DFT results

DFT (r2SCAN) gives Ca3CoC4 (C2/m) a shortest Co–neighbor distance in the first coordination shell of 1.800 Å and a distance from cobalt to the furthest atom in its first coordination sphere of 1.800 Å.